{"formula": "an extra Pd atom in amorphous TiN", "case": "relaxed from the largest voids, mean over sites", "xc": "r2SCAN", "remark": "a learned potential made the glass", "Bader charge of Pd (at rest) [e]": -0.44}
{"formula": "4H-SiC", "sg": "P6_3mc", "case": "Si–O complex (Si_C–O_i), k configuration on the C sublattice, M(q = +1) = 1 μ_B, M(q = 0) = 0 μ_B", "xc": "HSE06", "remark": "one charge is never the lowest (negative U); such barriers missed their lab check, and real ones can be far lower", "classical capture barrier from the configuration-coordinate curves (electron capture at charge +1) [eV]": 0.58, "Marcus capture barrier (electron capture at charge +1) [eV]": 0.53, "Marcus capture barrier (hole capture at charge 0) [eV]": 0.03}
{"formula": "exchange reaction SiH(CH2CH3)(CH3)2(g) + Zn(C2H5)2(g) → SiH(CH2CH3)2(CH3)(g) + Zn(C2H5)(CH3)(g)", "xc": "PW6B95-D3(BJ)//ωB97X-D3(BJ)", "remark": "not checked against measurements", "activation enthalpy at 298 K (from separated reactants, singlet path) [kJ/mol]": 174.4}
{"formula": "baddeleyite-type HfO2", "case": "Hg substitutional on Hf, charge -3, spin 1/2, about C1 symmetry, nucleus: O with 3 Hf at 2.03 to 2.15 Å, 2.55 Å from the atom with the most spin", "xc": "HSE06", "remark": "this charge is never the stable one", "isotropic ¹⁷O hyperfine coupling a [MHz]": -68.1, "axial ¹⁷O hyperfine coupling b (A∥ = a + 2b) [MHz]": -4.86, "quadrupole coupling eQVzz/h of ¹⁷O [MHz]": -0.77, "field-gradient asymmetry η": 0.72, "net spin on the atom (in its Voronoi cell) [electrons]": 0.057, "net s spin on the atom (in its PAW sphere) [electrons]": 0.007}
{"formula": "Co", "sg": "P6_3/mmc", "case": "[0001] step on the (10-10) surface, (3-1-20) vicinal slab, no reconstruction, step height 1 layer, terrace width 6.1 Å, short first interlayer spacing on the terrace, second-lowest-energy step-edge termination (PBEsol), minimum coordination number 5 at Co, evaluated at the Co site of coordination number 5 within 2.92 Å", "xc": "PBEsol", "outward displacement from the bulk site (normal to the vicinal surface) [Å]": -0.21, "mean change in its bond lengths from the bulk [%]": -4.0, "centre of its occupied d states (relative to the Fermi level) [eV]": -1.99, "atomic magnetic moment [μB]": 1.90}
{"formula": "adsorbate-free Ir(111)", "case": "surface Ir atom (bonded to 9 Ir, and to Ru of the adsorbate; 0.1 Å above the adsorbate-free surface's top heavy atom) beside the adsorbed product of the step RuO4 → RuO3* + O*, 0.98 nm⁻² coverage", "xc": "r2SCAN ΔSCF on r2SCAN+rVV10 geometries", "remark": "its lab check passed, but had no case like this; the product may have lower forms", "core-level Ir 4f7/2 binding energy (from the Fermi level, calibrated to one measured line) [eV]": 60.55, "core-level Ir 4f7/2 binding-energy shift (relative to the substrate's own line) [eV]": -0.26, "initial-state part of the Ir 4f7/2 shift (relative to the substrate's own line) [eV]": -0.32, "final-state (screening) part of the Ir 4f7/2 shift (relative to the substrate's own line) [eV]": 0.06}
{"formula": "reaction Zr(N(CH3)2)2(Cp)* → Zr(N(CH3)2)(Cp)* + N(CH3)2* on Al-terminated D023-ZrAl3(110)", "xc": "r2SCAN+rVV10//rev-vdW-DF2", "remark": "the same calculation in rev-vdW-DF2 missed its lab check", "activation barrier from the adsorbed reactant [eV]": 0.94}
{"formula": "Ru", "sg": "P6_3/mmc", "case": "ordered Pt-for-Ru substitution (1 per 16 Ru sites), electrically neutral P-6m2 cell of Ru15Pt, tensile test along [0001], fully relaxed apart from the imposed strain", "xc": "r2SCAN", "transverse strain (along [2-1-10], at 12.5% tensile strain) [%]": -2.3, "transverse strain (along [2-1-10], at 15% tensile strain) [%]": -2.7}
{"formula": "α-cristobalite SiO2(101) surface with 4.9 Si-CH3 groups per nm²", "case": "surface Si atom (bonded to 3 O, and to O of the adsorbate; 2.3 Å below the adsorbate-free surface's top heavy atom) beside reacted RuO4 (turned into CH3O4Ru (with CH3 from the slab, on Si)), 0.61 nm⁻² coverage", "xc": "r2SCAN ΔSCF on r2SCAN+rVV10 geometries", "remark": "its lab check passed, but had no case like this; other products may be lower", "core-level Si 2p3/2 binding energy (from the vacuum level of the adsorbate-free surface, calibrated to one measured line) [eV]": 107.46, "core-level Si 2p3/2 binding-energy shift (relative to the substrate's own line) [eV]": 0.00, "initial-state part of the Si 2p3/2 shift (relative to the substrate's own line) [eV]": 0.13, "final-state (screening) part of the Si 2p3/2 shift (relative to the substrate's own line) [eV]": -0.13}
{"formula": "amorphous In-Ga oxide (In:Ga = 1:5)", "case": "O atom (bonded to 2 In and 1 Ga at 1.80 to 2.15 Å), defect-free, quenched sample 3", "xc": "r2SCAN", "remark": "such values missed their lab check; a learned potential made the glass", "quadrupole coupling C_Q of ¹⁷O [MHz]": 5.13, "field-gradient asymmetry η": 0.80}
{"formula": "amorphous Ga-Zn-O with Ga:Zn = 5:1", "case": "Zn atom (bonded to 4 O; 2.81 Å from the defect) at an O vacancy holding two H (charge 0; as two H on metals; the missing O was bonded to 3 Ga; nearest metals Ga at 1.7 Å, Ga at 1.9 Å, Ga at 2.1 Å, Zn at 2.9 Å and Ga at 3.0 Å)", "xc": "LAK on r2SCAN geometries", "remark": "such values missed their lab check; a learned potential made the glass", "quadrupole coupling C_Q of ⁶⁷Zn [MHz]": -17.9}
{"formula": "2H-MoSe2", "case": "Bi substitutional on Mo", "xc": "DD-RSH-CAM", "distance from the Bi atom to its nearest neighbour, Se (charge -2) [Å]": 2.75, "displacement of the Bi atom from the lattice site (charge -2) [Å]": 0.16}
{"formula": "B4 ZnO", "case": "Ir substitutional on Zn, spin magnetic moments of 0 and 1 μB in charge states +3 and +2, respectively", "xc": "DD-r2SCAN", "remark": "such values missed their lab check", "emission width at 0 K (electron capture at charge +3) [eV]": 0.48}
{"formula": "the reaction MoO(CH2CHCH2)* → Mo(CH2CHCH2)* + O* on Mo(111)", "xc": "optB88-vdW//rev-vdW-DF2", "remark": "the same calculation in rev-vdW-DF2 missed its lab check", "activation barrier from the adsorbed reactant [eV]": 0.64}
{"formula": "Mo at the coincidence interface between Rh(111) and bcc Ta(110)", "case": "0.75 nm² of interface per solute atom, supercell with 6:5 surface cells, rotation angle 19.5°, in-plane strains in Ta of -0.4% and -2.4%", "xc": "RPBE", "remark": "the same calculation in r2SCAN missed its lab check; an idealized interface, with no sites tried inside the Ta; the conductor would break within itself first", "Rice-Wang change in the work of separation per solute atom (negative if embrittling) (solute on the Ta fracture surface) [eV]": 1.96}
{"formula": "cubic Y2O3", "case": "N–Si complex (N_O–Si_Y), lowest-energy configuration for each charge state", "xc": "HSE06", "remark": "the supercell may bias an open shell's anisotropy; not checked against measurements", "transition level above the valence band top at a hydrostatic volume change of -1.5% (+1/0) [eV]": 2.301, "transition level above the valence band top at a hydrostatic volume change of +1.5% (+1/0) [eV]": 2.356, "transition level above the valence band top at -2% biaxial strain in the (001) plane in the most favourable orientation (+1/0) [eV]": 2.295, "transition level above the valence band top at +2% biaxial strain in the (001) plane in the most favourable orientation (+1/0) [eV]": 2.283, "transition level above the valence band top at -1% strain under uniaxial stress along [110] in the most favourable orientation (+1/0) [eV]": 2.331, "transition level above the valence band top at +1% strain under uniaxial stress along [110] in the most favourable orientation (+1/0) [eV]": 2.323}